rhombohedral germanium telluride, gold interstitial (Au_i), with the chemical potential of gold at 0 eV with respect to the elemental reference phase by r2SCAN+rVV10 with HSE06 band edges (remark: a lower state may be missing; the defect may not keep this charge in a larger cell; not checked against measurements) -> charge-state +3 formation energy (EF at the VB maximum) 1.60 eV, charge-state +2 formation energy (EF at the VB maximum) 1.30 eV
Si-N bond-breaking reaction in wet etching of silicon nitride by aqueous HF plus H3O⁺ (cluster model SiF3-NHSiH3), microsolvated by 3 additional H2O, c(preassociated etchant) = 1 mol/L, associative path by PBE0-D3(BJ)/SMD//B3LYP-D4 (remark: this method missed its lab check) -> ΔGRC relative to isolated reactants (T = 25 °C) 24.1 kJ/mol, Gibbs energy change from the separated reactants to the first intermediate (adduct) at 25 °C 27.6 kJ/mol, relative Gibbs energy of the adduct INT2 (25 °C, separated reactants as zero) -22.2 kJ/mol
a-InGaZnO4 cooled at a rate of 3 × 10¹² K/s, H atom (of a hydroxyl; nearest O at 1.001 and 1.63 Å; its O has Ga at 1.84 Å (which has 4 O), Zn at 2.00 Å (5 O)) at interstitial H (charge -1; as a hydroxyl; nearest metals Ga at 2.2 Å, In at 2.5 Å, Zn at 2.6 Å, Ga at 2.7 Å and Ga at 2.8 Å) by HSE06 on r2SCAN geometries (remark: such values missed their lab check, which had only other elements; a learned potential made the glass; it may ionize in a larger cell; metals trap two of the electrons, and in HSE06 such forms are almost never as stable as charge +1; includes a lasting rearrangement of the glass) -> ²H quadrupole coupling constant C_Q 0.186 MHz, asymmetry ηQ of the quadrupole coupling tensor 0.15
substitutional Ag on the Si site 3.1 Å below the Ni-terminated δ-Ni2Si(100) surface, unit cell with b < a < c by rev-vdW-DF2 -> vertical offset of Ag above the highest atoms of the clean substrate -3.01 Å, Ag offset from the lattice site 0.11 Å, r(Ag–nearest Ni) 2.44 Å, r(Ag–nearest Si) 2.78 Å, QTAIM charge of Ag -0.19 e, maximum host-atom displacement 0.56 Å
Zr-O bond breaking by H2O, with assistance from NH3, in the water-solvated Zr(OH)3-OZr(OH)3 cluster model of ZrO2, extra explicit H2O: 3, etchant: 1 mol/L, reaction type: hydrolysis by r2SCAN-D4/SMD//B3LYP-D4 (remark: this method missed its lab check; rough, as its top isn't a saddle; the metal has fewer neighbors than in many solids, so may react far more easily than its film; the metal may hold too few waters; ωB97M-V's barriers on metals are below measured ones; forms with a further bridge, which can be much lower, were left out) -> free energy of activation ΔG_act (25 °C, max. rise from reactants or any prior minimum) 38.4 kJ/mol, common logarithm of the transition-state theory (TST) rate per bond per second in 1 molar etchant at 25 °C 6.1
tetragonal (P42/nmc) Hf0.5Zr0.5O2 with Al on 12.5% of the cation sites and compensating vacancies on 3.12% of the O sites, clamped to the polar phase's (111) plane at -2% biaxial strain, in its own lowest orientation, one quasi-random Hf14Zr14Al4O62 cell by r2SCAN+rVV10 (remark: the tetragonal cell is distorted, and is tetragonal only on average) -> effective CN of O 3.1, mean bond length at O sites 2.078 Å
clean (110)-oriented NiAl surface, Cl atom (bonded to Al) of intact adsorbed AlCl3, surface coverage 1.08 nm⁻² by PBEsol ΔSCF on r2SCAN+rVV10 geometries (remark: not checked against measurements) -> ΔEB(Cl 2p3/2) relative to Al-bonded Cl in AlCl3 gas with the surface's pre-adsorption work function added -3.08 eV
solid Ga(iPr-guan)2(NMe2), 4 formula units per primitive cell of the P21/c molecular crystal by rev-vdW-DF2 -> D_calc 1.188 g/cm³, unique-axis lattice constant 15.917 Å